A freestanding NW (wire axis ∥ [0001], D = 0.45 nm) of Al3Ir in P63/mmc (8-atom Al6Ir2 repeat unit) was studied in r²SCAN (remark: partly reconstructed from the ideal cut; magnetic here, unlike the bulk, perhaps spuriously), where its mean change in bond length after relaxation, relative to the as-cut structure equals -0.6 % and its max. NW cross-sectional width (nucleus to nucleus) equals 2.9 Å.

Within r²SCAN, a free-standing 1.49 nm diameter [110] nanowire of AuAl2 in Fm-3m (41 atoms per repeat, as Al27Au14) (remark: partly reconstructed from the ideal cut) is found to have a mean change in bond length after relaxation, relative to the as-cut structure of -1.2 % and a max. NW cross-sectional width (nucleus to nucleus) of 13.6 Å.

A free-standing 1.18 nm diameter [2-1-10] nanowire of NbSi2 in P6222 (36 atoms per repeat, as Nb12Si24) was studied in r²SCAN (remark: partly reconstructed from the ideal cut; magnetic here, unlike the bulk, perhaps spuriously), where its mean change in bond length after relaxation, relative to the as-cut structure equals -1.0 % and its max. NW cross-sectional width (nucleus to nucleus) equals 11.7 Å.

A freestanding NW (wire axis ∥ [100], D = 0.79 nm) of rhodium silicide in Pnma (20-atom Rh10Si10 repeat unit) was studied in r²SCAN (remark: partly reconstructed from the ideal cut), where its mean change in bond length after relaxation, relative to the as-cut structure equals -0.8 % and its max. NW cross-sectional width (nucleus to nucleus) equals 6.5 Å.

A freestanding NW (wire axis ∥ [100], D = 1.05 nm) of Al3Hf in I4/mmm (D022, Al15Hf5 per repeat unit, i.e. 20 atoms) was studied in r²SCAN (remark: partly reconstructed from the ideal cut), where its mean change in bond length after relaxation, relative to the as-cut structure equals -2.0 % and its max. NW cross-sectional width (nucleus to nucleus) equals 9.7 Å.

Within r²SCAN, a free-standing 0.42 nm diameter [110] nanowire of Mo in Im-3m (4 atoms per repeat) is found to have a mean change in bond length after relaxation, relative to the as-cut structure of -9.9 % and a max. NW cross-sectional width (nucleus to nucleus) of 2.2 Å.